DFT results

Li2MgSi [P-43m], at T = 300 K | DFT-r2SCAN | cubic forces at classical thermal displacements percent of harmonic 21 | four phonon percent of heat carrying phonons scattering 11 | tunnelling percent of conductivity 22
LaNi2Al5 [Immm] | DFT-r2SCAN | rms displacement at 298 K (Al, a) 0.079 Å | rms displacement at 298 K (Al, b) 0.076 Å | rms displacement at 298 K (Al, c) 0.087 Å